| crystal | symmetry | case | theory | substitution energy [eV] |
|---|---|---|---|---|
| HfTiGe | P4/nmm | Nb substituting for Hf, 1 in 8 | PBEsol | 0.49 |